[r²SCAN+D3(BJ)] tetragonal Ga2TeS2 (space group I41md) (remark: doubtful: it includes the strain energy of another functional's geometry): energy of mixing from Ga2S3 and Ga2Te3 in the I41md structure = -51.69 meV/atom